the gas-phase ligand exchange RhF6 + Zn(C2H5)2 → Rh(C2H5)F5 + Zn(C2H5)F
functional: ωB97M-V//ωB97X-D3(BJ)
remark: not checked against measurements
transition-state enthalpy at 298 K (relative to the separated reactants, quartet path, step 2 of 2): -433.8 kJ/mol

aqueous-phase attack of the H2F3⁻ ion that cleaves the Si–N bond of Si(NHSiH3)2(NH2)-NH2 (a cluster representing silicon nitride), associative pathway, 3 additional explicit waters, etchant concentration 1 mol/L
functional: ωB97M-V/C-PCM//B3LYP-D4
remark: this method missed its lab check
Gibbs energy of the reactant complex relative to the separated reactants (25 °C): 19.2 kJ/mol
Gibbs energy of the first transition state relative to the separated reactants (Si-F forms, 25 °C): 32.6 kJ/mol
Gibbs energy of the intermediate relative to the separated reactants (adduct, 25 °C): -30.7 kJ/mol
Gibbs energy of the second transition state relative to the separated reactants (Si-N breaks, 25 °C): -8.9 kJ/mol
Gibbs energy of the product complex relative to the separated reactants (25 °C): -77.2 kJ/mol

HfC (Fm-3m), Au on C's site
functional: DFT-r2SCAN
remark: not checked against measurements
solution energy (against bulk Au and diamond): 4.49 eV

amorphous InGaZnO4, O atom (bonded to 1 In and 3 Zn; 2.89 Å from the defect) at interstitial H (charge -1; as H on metal; nearest metals Zn at 1.6 Å, In at 1.9 Å, Zn at 2.5 Å, Ga at 3.5 Å and Ga at 3.5 Å)
functional: HSE06 on r²SCAN geometries
remark: such values missed their lab check; a learned potential made the glass; usually not the lowest form at this charge
quadrupole coupling C_Q of ¹⁷O: -2.27 MHz

third intermediate in the aqueous cleavage of the Ge-O bond of Ge(OH)3-OSiH3 (a cluster model of SiGe's oxide) by water, 2 further explicit waters, in pure water, associative path; at this point: adduct
functional: ωB97M-V/SMD//B3LYP-D4
Ge-O Wiberg bond order (bond to the leaving group): 0.30
intrinsic atomic orbital charge on the central Ge: 1.74 e
intrinsic atomic orbital charge on the leaving O: -0.85 e

non-crystalline In-Ga oxide of metal composition In:Ga = 2:1, O atom (bonded to 2 In and 1 Ga; 1.84 Å from the defect) at interstitial H (charge -1; as a hydroxyl; nearest metals In at 2.6 Å, In at 2.8 Å, In at 2.8 Å, In at 2.8 Å and Ga at 2.8 Å)
functional: LAK on r²SCAN geometries
remark: such values missed their lab check; a learned potential made the glass; metals trap two of the electrons, and in HSE06 such forms are almost never as stable as charge +1; includes a lasting rearrangement of the glass
quadrupole coupling C_Q of ¹⁷O: 3.70 MHz

AlI3 on Al/Ni-terminated NiAl(110) with preadsorbed acac (2.4 nm⁻²), 1.64 nm² cell, acac: acetylacetonate
functional: rev-vdW-DF2
remark: it may split as it lands
net Bader charge on the adsorbate: -0.16 e
work function change on adsorption: 0.24 eV
highest harmonic wavenumber of the adsorbate: 348 cm-1

bulk ZnSe (F-43m) in which 3.12% of the zinc sites are occupied by aluminum (impurity density 6.9×10²⁰ cm⁻³), periodic dopants in charge state q = 0, undoped lattice parameters from r2SCAN, w/o SOC
functional: TASK on r²SCAN geometries
remark: the same calculation in HSE06 missed its lab check
rise of the absorption edge (undoped host with as many electrons in rigid bands): 1.156 eV
optical effective mass (undoped host with as many electrons in rigid bands): 0.412 m_e
unscreened plasma energy (undoped host with as many electrons in rigid bands): 1.52 eV

amorphous AlN with one added Y atom, EF = E_CBM − Eg/2
functional: DFT-r2SCAN
remark: not checked against measurements; a learned potential made the glass
most stable charge state: 1 e

non-crystalline Ga-Zn oxide of metal composition Ga:Zn = 2:1, Ga atom (bonded to 4 O and 1 H; to 4 O without the defect; 1.69 Å from the defect) at interstitial H (charge -1; as H on metal; nearest metals Zn at 1.7 Å, Ga at 1.7 Å, Ga at 2.8 Å, Ga at 3.0 Å and Ga at 3.4 Å)
functional: DFT-r2SCAN
remark: not checked against measurements; a learned potential made the glass; usually not the lowest form at this charge; without the cell's charged background, about 0.2 eV higher per unit of positive charge; with the core hole its sign may differ
initial-state Ga 1s binding-energy shift (relative to its element's mean in the defect-free film): 0.38 eV
initial-state Ga 1s binding-energy shift (relative to the same atom without the defect): 0.23 eV

TaSi2 (P6222), free-standing 1.18 nm diameter [2-1-10] nanowire, 36 atoms per repeat, as Ta12Si24
functional: DFT-r2SCAN
remark: partly reconstructed from the ideal cut; magnetic here, unlike the bulk, perhaps spuriously
density of states at the Fermi level: 0.336 states/(eV atom)

•N≡Ga3 dangling bond with an added F, near the interface of SiO2 on polar-face GaN, 1.1 Å deep in GaN, interface 2, N-face (000-1) GaN/SiO2
functional: DFT-HSE06
remark: one site in one model; the site was built around H, so may be tight; a lower structure may be missing; not checked against measurements
binding energy (positive if bound) relative to a free F atom (charge 0 before and after): 1.95 eV
binding energy (positive if bound) relative to a free F atom (Fermi level at mid-gap of GaN): 1.95 eV

gas-phase reaction SiHClF2 + HF → SiHF3 + HCl
functional: r²SCAN-D4//ωB97X-D3(BJ)
remark: the same calculation in ωB97M-V missed its lab check on activation energies
activation enthalpy at 298 K (from separated reactants, singlet path): 81.9 kJ/mol

bare TiN(100), surface Ti atom (bonded to 5 N, and to Ga of the adsorbate; 0.1 Å below the adsorbate-free surface's top heavy atom) beside the adsorbed product of the step GaEt3 → GaEt2* + Et*, coverage 0.86 per nm²
functional: r²SCAN on r²SCAN+rVV10 geometries
remark: the product may have lower forms
Bader charge of Ti (ground state): 1.70 e
Bader charge of Ti (with the core hole, counting its charge): 1.33 e

cubic yttrium sesquioxide, Al incorporated on the Y sublattice, charge -1, spin 1/2, on the Y site with 6 O at a mean 2.28 Å, about C1 symmetry, nucleus: O with 4 Y at 2.21 to 2.37 Å, 2.37 Å from the atom with the most spin
functional: DFT-HSE06
principal ¹⁷O hyperfine value (smallest in size): -13.1 MHz
principal ¹⁷O hyperfine value (middle in size): -13.4 MHz
principal ¹⁷O hyperfine value (largest in size): -21.6 MHz
core-polarization part of the isotropic ¹⁷O hyperfine coupling: 1.67 MHz

cubic MgZn7Se8 (F-43m), P incorporated on the Zn sublattice, ordered alloy, 24g site, 4 Se neighbours at a mean 2.46 Å
functional: DFT-HSE06
remark: a charge may not be stable; the host's gap may be too narrow
transition level above valence band (+3/+2): 0.33 eV
transition level below conduction band (+3/+2): 2.17 eV
transition level above valence band (+2/+1): 0.44 eV
transition level below conduction band (+2/+1): 2.05 eV

monoclinic zirconium(IV) oxide, Cd incorporated on the Zr sublattice, charge -1, spin 1/2, about C1 symmetry, nucleus: O with 2 Zr at 1.99 to 2.06 Å and 1 Cd at 2.16 Å, 2.77 Å from the atom with the most spin
functional: PBEsol on HSE06 geometries
remark: this charge is never the stable one
isotropic ¹⁷O hyperfine coupling a: -9.97 MHz
axial ¹⁷O hyperfine coupling b (A∥ = a + 2b): -8.60 MHz
quadrupole coupling eQVzz/h of ¹⁷O: -1.76 MHz
net spin on the atom (in its Voronoi cell): 0.054 electrons

zinc-blende GaP (F-43m), Cd on Ga's site next to a vacancy of P, charge +2, atom: Ga with 3 P at 2.29 to 2.30 Å, 2.9 Å from the defect
functional: PBEsol ΔSCF on r²SCAN geometries
remark: such values missed their lab check, which had only other elements; one k-point can split like atoms by about 0.3 eV; less sure, as charge may have moved towards the hole
core-level Ga 2p binding-energy shift (relative to the perfect crystal): 1.10 eV

beta-gallium sesquioxide, F–Mg complex (F_O–Mg_Ga), charge +1, spin 1/2, on the O site with 3 Ga at a mean 1.91 Å and the Ga site with 6 O at a mean 2.00 Å, about C1 symmetry, nucleus: O with 2 Ga at 1.92 to 2.11 Å and 1 Mg at 2.13 Å, with the most spin
functional: PBEsol on HSE06 geometries
isotropic ¹⁷O hyperfine coupling a: -22.1 MHz
axial ¹⁷O hyperfine coupling b (A∥ = a + 2b): -78.2 MHz
quadrupole coupling eQVzz/h of ¹⁷O: -6.41 MHz
net spin on the atom (in its Voronoi cell): 0.536 electrons

α-cristobalite SiO2(101) with 4.9 single silanols per nm², band of the torsion of CH3 bonded to N (mixed with the skeletal bend at Hf bonded to three N and O; rock of CH3 bonded to N; 2 modes per cell) at the reacting site after the step Zn-O-H* + Hf(NMe2)4 → Zn-O-Hf(NMe2)3* + HNMe2 (earlier: ZnMe2 binds at O-H and loses Me as CH4, then H2O replaces the grafted group's Me with OH, releasing CH4), 1.6 nm² cell
functional: DFT-PBEsol
remark: not checked against measurements; the product may have lower forms; rough, from few k-points
infrared intensity (per cell, summed over both in-plane directions): 29 km/mol

diamond-cubic germanium, divacancy (V2) (v_Ge–v_Ge), lowest-energy configuration for each charge state
functional: DD-r²SCAN
remark: the spin is unsure
lowest principal value of the elastic dipole (positive if it expands the crystal) (charge -2, Fermi level at the valence band top): -15.4 eV
middle principal value of the elastic dipole (positive if it expands the crystal) (charge -2, Fermi level at the valence band top): -15.4 eV
highest principal value of the elastic dipole (positive if it expands the crystal) (charge -2, Fermi level at the valence band top): -8.8 eV

non-crystalline Ga-Zn oxide of metal composition Ga:Zn = 1:5, O atom (of a hydroxyl; neighbours Zn at 2.01 Å (which has 4 O), Zn at 2.05 Å (4 O), Zn at 2.16 Å (4 O); H at 1.002 Å; 1.0 Å from the defect) at interstitial H (charge +1; as a hydroxyl; nearest metals Zn at 2.3 Å, Zn at 2.3 Å, Zn at 2.4 Å, Zn at 2.6 Å and Zn at 2.9 Å)
functional: r²SCAN with half a core hole
remark: such values missed their lab check; a learned potential made the glass
shift of the onset of the O K-edge absorption (relative to the same atom without the defect): 1.76 eV
shift of the centroid of the O K-edge absorption (relative to the same atom without the defect): 1.45 eV

In-Ga-Zn oxide (amorphous, 3:2:1 metal atomic ratio), O atom (bonded to 3 In and 1 Zn at 2.01 to 2.29 Å), undefected host, quenched structure no. 6
functional: HSE06 on r²SCAN geometries
remark: such values missed their lab check; a learned potential made the glass
quadrupole coupling C_Q of ¹⁷O: 1.47 MHz

HF2⁻-induced Si–O bond scission in Si(CH3)F2–OSiH3 (low-k OSG cluster model) in aqueous solution, associative pathway, 3 additional explicit waters, etchant concentration 1 mol/L
functional: ωB97M-V/SMD//B3LYP-D4
remark: this method missed its lab check
electronic energy of the reactant complex relative to the separated reactants: -27.6 kJ/mol
electronic energy of the first transition state relative to the separated reactants (Si-F forms): -24.3 kJ/mol
electronic energy of the first intermediate relative to the separated reactants (adduct): -47.2 kJ/mol
electronic energy of the second intermediate relative to the separated reactants (adduct): -22.7 kJ/mol
electronic energy of the product complex relative to the separated reactants: -61.1 kJ/mol